With r2SCAN, we obtain for Hf2Au6In in C2/m a ΔEf of -0.46 eV/atom.